Computed values

* C40 CrSi2: GGA-PBEsol (remark: doubtful: it includes the strain energy of another functional's geometry) energy of formation -0.46 eV/atom; vs measured: formation enthalpy -23.1 kcal/mol (298 K)
* Ag2Cu2PF [P4mm], at 20 GPa: AM05 density of states within about 0.2 eV of the Fermi level 0.243 states/eV per atom
* MgCoAu [Amm2]: r²SCAN density of states at the Fermi level 0.469 states/eV per atom, spin polarisation near the Fermi level -33.70 %, largest spin moment on one atom 1.923 μB
* LiFeF4 [I41/amd], at 7.5 GPa: mBJ (remark: not the ground state) net moment 0.83 μB/atom
* TiPt2S2Se4, sheet: HSE computed band gap 1.38 eV
* rhombohedral ordered Ba0.5Ca0.5F2 [R-3m, no. 166], +2% biaxial strain parallel to (0001), zero out-of-plane strain: GGA-PBE energy relative to the unstrained cell 4.310 meV/atom, mean in-plane stress, positive in tension 2.392 GPa
* Cu2Zn3O5 [Imm2]: GGA-PBEsol density of states within about 0.2 eV of the Fermi level 0.558 states/eV per atom, spin polarisation near the Fermi level -26.13 %, largest spin moment on one atom 0.354 μB
* hexagonal Li2CS3 [P6_3/mcm, no. 193]: r²SCAN volume 16.0 Å³/atom
* tetragonal NbScO4 [P-4m2, no. 115]: MACE-MPA-0 (machine-learned potential) volume 10.9 Å³/atom
* orthorhombic Al2CdAg5 [Pmm2, no. 25]: r²SCAN energy of formation -0.03 eV/atom
* orthorhombic ordered RbAuI1.5Cl1.5 [Fmm2, no. 42]: PET-MAD-S 1.6+D3(BJ) (machine-learned potential) lowest optical phonon at the zone centre (negative if imaginary) -49.17 cm⁻¹
* tetragonal AlLaO3 [I4/mcm, no. 140], under uniaxial strain of +1% in the [001] direction: GGA-PBE energy relative to the unstrained cell 0.806 meV/atom, uniaxial stress, positive in tension 2.332 GPa
* NaInClBr [P4mm]: GW (G0W0 from PBE) computed band gap 3.40 eV
* Zn4RhFeO7 [P63/mmc]: r²SCAN net moment 0.39 μB/atom
* hexagonal InCuAgNi3 [P-6m2, no. 187]: GGA-PBEsol (remark: doubtful) density of states within about 0.2 eV of the Fermi level 0.644 states/eV per atom
* tetragonal YSiGeNbS8 [I-4m2, no. 119], -1% equibiaxial strain in (001): HSE06@PBE computed smallest direct gap 1.921 eV